Computed values

Within r2SCAN-D4/SMD//B3LYP-D4 with no outer waters, the aqueous conversion of [Ta(C2H3O2)(OH)5]⁻ (octahedral, singlet, ligand bound by 1 carboxyl O) to [Ta(C2H3O2)(OH)5]⁻ (pentagonal bipyramidal, singlet, ligand bound by 2 carboxyl O) (ligand, in any protonation state: acetate) (remark: not checked against measurements) is found to have a ΔG⦵ at 25 °C of 4.6 kJ/mol.
Within transition-state theory on r2SCAN+rVV10, the reaction AcOH → C2H3O2* + H* (by C-H scission; AcOH = acetic acid) on clean (111) surface of copper (supercell area 0.88 nm², p_gas = 10 Pa) (remark: this method missed its lab check on sticking probabilities; with estimated vibrations) is found to have a lg(A/s⁻¹) for the forward reaction of the adsorbed reactant, T = 250 °C of 13.1 and a base-10 logarithm of the unimolecular rate constant from the adsorbed state in s⁻¹ at 250 °C of 2.2.
An O atom (bonded to 2 Ga and 2 Zn; 3.87 Å from the defect) at an O vacancy holding two H (charge +2; as one H on metal and a hydroxyl; the missing O was bonded to 2 Ga and 2 Zn; nearest metals Ga at 1.8 Å, Zn at 2.6 Å, Zn at 2.9 Å, Ga at 3.0 Å and Zn at 3.1 Å) in a-GaZnO (Ga:Zn = 1:1) was studied in HSE06 on r2SCAN geometries (remark: such values missed their lab check; a learned potential made the glass), where its ¹⁷O C_Q equals -2.27 MHz.
aqueous Si-N bond scission in Si(NHSiH3)3-NH2 (a cluster representing silicon nitride) by H3PO4 in the presence of H3O⁺ (associative mechanism, 3 additional explicit waters, preformed etchant complex at 1 mol/L) was studied in r2SCAN-D4/SMD//B3LYP-D4 (remark: this method missed its lab check), where its ΔG(separated reactants → reactant complex) at 25 °C equals -19.8 kJ/mol, its Gibbs energy change from the separated reactants to the first intermediate (adduct) at 25 °C equals -30.0 kJ/mol, its ΔG(separated reactants → TS2) at 25 °C (H transfer) equals -35.3 kJ/mol, its ΔG of the second intermediate vs. separated reactants (adduct, 25 °C) equals -53.1 kJ/mol, its Gibbs free energy of TS3 (Si-N bond cleavage) relative to the separated reactants at 25 °C equals -35.8 kJ/mol and its Gibbs energy ΔG of the post-reactive complex relative to the reactants at infinite separation (25 °C) equals -94.7 kJ/mol.
*RhCl(PF3)2 + *Al(CH3)2 → *Al(CH3)2Cl + *Rh(PF3)2 on the mixed Al/Rh-terminated RhAl(110) surface was studied in harmonic transition-state theory on r2SCAN+rVV10//rev-vdW-DF2 (remark: the same calculation in rev-vdW-DF2 missed its lab check on barriers; only an estimate, as no saddle converged), where its log10 of the reverse rate constant in s⁻¹ at 300 °C, per site at unit coverages equals 6.1.
The (0001) SF in NbSi2 (space group P6_222) (fault vector 1/6[2-1-10]) was studied in RPBE on r2SCAN geometries (remark: the same calculation in r2SCAN missed its lab check), where its planar fault energy equals 384 mJ/m².
wurtzite GaN co-doped with Ca (12.5% of cation sites) and Zr (12.5% of cation sites) (cell relaxed to zero stress, single Ga36Ca6Zr6N48 SQS, all units switched together via the layered hexagonal phase) was studied in r2SCAN+rVV10 (remark: not checked against measurements), where its switching barrier Eb equals 277.0 meV per formula unit, its end-point energy difference of the switching path (final minus initial) at fixed dopant arrangement equals -2.6 meV per formula unit and its spontaneous polarization Ps (half the switched charge along c) equals 117.6 μC/cm2.
The etch step (*Si)(*SiH)2SiH + H2(g) → (*SiH)2SiH2 + *SiH (H2 breaking the Si-Si back bond) on (110) surface of silicon with every outermost atom terminated by a single hydrogen atom (supercell cross-section 1.25 nm²) was studied in r2SCAN+rVV10 (remark: its k-points omit Γ, so the gap may be too wide), where its slab HOMO energy vs. vacuum before the reaction step equals -5.31 eV and its E_LUMO − E_vac of the slab before reaction equals -3.23 eV.
Within ωB97M-V//r2SCAN+rVV10, the reaction Hf(NMe2)4 → HfC8H24N4(H)* (in which the surface's O-H bond parts, with what it took from the surface in brackets; Hf(NMe2)4 = tetrakis(dimethylamido)hafnium) at a full inhibitor layer of bis(dimethylamino)dimethylsilane (bound by SiMe2(NMe2)2 + H* → SiC4H12N* + C2H7N; 1.7 per nm²), less one molecule per cell, on OH-terminated amorphous HfO2 (6.7 OH nm⁻²) (simulation cell cross-section 1.19 nm²) (remark: not checked against measurements; one patch of a glass that a learned potential made; other bonds change too) is found to have a ΔETS (vs. separated reactants) of -1.48 eV, a ΔETS, inhibited minus uninhibited surface, each at its best site of 1.17 eV and a reaction energy from the separated reactants to the adsorbed products of -3.44 eV.
Within CCSD(T)//ωB97X-D3(BJ), the gas-phase dissociation AlMe2(NEtMe) → AlMe2 + NEtMe (remark: not checked against measurements) is found to have a dissociation energy at 0 K of 4.13 eV.
the gas-phase reaction SbH2(tBu) → SbH + isobutane was studied in transition-state theory on PBE0-D3(BJ) (remark: not checked against measurements; the products need a change of spin), where its common logarithm of the unimolecular rate coefficient in the high-pressure limit (s⁻¹), 200 °C equals -5.8, its common logarithm of the unimolecular rate coefficient in the high-pressure limit (s⁻¹), 300 °C equals -2.4 and its common logarithm of the unimolecular rate coefficient in the high-pressure limit (s⁻¹), 400 °C equals 0.0.
the gas-phase reaction [B(NH2)3]2 → 2 B(NH2)3 was studied in r2SCAN-D4//PBE0-D3(BJ) (remark: not checked against measurements; the dimer is a loose pair), where its reaction enthalpy for dissociation at 298 K equals 16.1 kJ/mol.
Within rev-vdW-DF2, a 4-layer stack of InSe in AbbA CaaC AccA CaaC stacking (sites labeled bottom to top, uppercase for anions and lowercase for cations) (remark: not checked against measurements) is found to have an E_VBM − E_vac (top side) of -5.653 eV and an E_CBM w.r.t. the vacuum above the top surface of -5.028 eV.
Within r2SCAN+rVV10//PBE0-D3(BJ), the gas-phase reaction CH3C(O)CHO → OCHCO + CH3 (remark: not checked against measurements) is found to have a ΔH_rxn at 298 K of 303.8 kJ/mol.
the aqueous cleavage of the In-O bond of In(OH)2(H2O)-OZn(OH)(H2O)2 (a cluster model of an oxide of In, Ga, Zn or Sn, such as IGZO or ITO) by HF with H3O⁺ (3 more waters included explicitly, 1 mol dm⁻³ etchant with its components already associated, metal first takes up the new ligand) was studied in ωB97M-V/C-PCM//B3LYP-D4 (remark: this method missed its lab check; the metal has fewer neighbors than in many solids, so may react far more easily than its film; the metal may hold too few waters; ωB97M-V's barriers on metals are below measured ones; forms with a further bridge, which can be much lower, were left out), where its Gibbs energy of activation at 25 °C taken as the largest increase from the reactants or any preceding minimum equals 53.3 kJ/mol and its log10 of the pseudo-first-order Eyring rate constant per bond in s⁻¹ at 25 °C and 1 mol/L preassociated etchant equals 3.5.
Ge–Ge bond cleavage by water in the Ge cluster model GeF3-GeH3 in the aqueous phase (neat H₂O, associative path, 3 added explicit H₂O) was studied in r2SCAN-D4/SMD//B3LYP-D4 (remark: this method missed its lab check; no saddle was found, so a constrained structure stands in for it), where its G_rel of the 1st TS (forming Ge–O bond, 25 °C, zero at separated reactants) equals 25.0 kJ/mol.
the gas-phase silylation Ru(C2H5)Cp(CO)2 + SiH4 → Ru(C2H5)(SiH3)(CO)2 + CpH was studied in ωB97M-V//ωB97X-D3(BJ), where its Eckart tunnelling factor κ at 100 °C for the highest TS equals 1.9, its Eckart tunnelling factor κ at 200 °C for the highest TS equals 1.5, its Eckart tunnelling factor κ at 300 °C for the highest TS equals 1.3 and its Eckart tunnelling factor κ at 400 °C for the highest TS equals 1.2.
Within HSE06 on r2SCAN geometries, an O atom (bonded to 3 In; 3.19 Å from the defect) at interstitial H (charge -1; as a hydroxyl; nearest metals Zn at 2.4 Å, Ga at 2.5 Å, In at 2.6 Å, In at 2.7 Å and In at 2.8 Å) in a-In–Ga–Zn–O with cation ratio In:Ga:Zn = 5:1:3 (remark: such values missed their lab check; a learned potential made the glass; metals trap two of the electrons, and in HSE06 such forms are almost never as stable as charge +1) is found to have a ¹⁷O C_Q of 5.70 MHz.
Within DFT (r2SCAN), interstitial O in amorphous InGaZnO4 (at a site where it rests at charge 0 as a peroxide ion, with O bonded to Ga at 2.00 Å, Zn at 2.28 Å, and O bonded to Ga at 1.93 Å, Zn at 2.14 Å, In at 2.43 Å, Fermi level at the conduction band minimum, against ½O2) (remark: a learned potential made the glass; not checked against measurements, and a related check on crystals missed; one site in one model) is found to have an energy of formation for charge state 0 of 0.67 eV.
a 4-monolayer-thick MoS2 film stacked AbA/BcB/CbC/AcA from bottom to top (sites labeled bottom to top, uppercase for anions and lowercase for cations) was studied in optB86b-vdW (remark: not checked against measurements), where its interplanar spacing across the van der Waals gap between layers 1 and 2 from the bottom equals 3.037 Å, its interplanar spacing across the van der Waals gap between layers 2 and 3 from the bottom equals 3.057 Å and its interplanar spacing across the van der Waals gap between layers 3 and 4 from the bottom equals 3.037 Å.
Within RPBE, the (501)[010] symmetrical tilt grain boundary in C11b WSi2 (remark: not checked against measurements) is found to have a grain-boundary energy, γGB of 1.392 J m⁻².
A Si atom (bonded to 3 O at 1.58 to 1.62 Å and 1 F at 1.63 Å; bonded to the added F; 1.4 Å into the amorphous SiO2 from the interface) at an O vacancy with added F (charge +1; 0.1 Å into the amorphous HfO2 from the interface) in a stack of amorphous HfO2 on an amorphous SiO2 substrate was studied in hybrid DFT (HSE06) (remark: one small model of the interface), where its q_Si (IAO, ground state) equals 1.86 e.
Within DFT (r2SCAN), Tl interstitial in hydrogenated amorphous silicon nitride (a-SiN:H, 20 at.% H) (total cell charge +1, mean over cells of the lowest-energy site) (remark: this method missed its lab check; the glass is a bond-switching model; the guest binds to a flaw of the glass in some cells) is found to have a dNN of Tl of 2.58 Å.
AlB2-type B2Mg (r2SCAN-relaxed structure) was studied in DFT (r2SCAN), where its ballistic conductance per unit area across the (0001) plane equals 0.685 ×10¹⁵ S/m², its ballistic conductance per unit area across the (10-10) plane equals 0.837 ×10¹⁵ S/m², its ballistic conductance per unit area across the (11-20) plane equals 0.840 ×10¹⁵ S/m² and its ballistic conductance per unit area across the (10-11) plane equals 0.803 ×10¹⁵ S/m².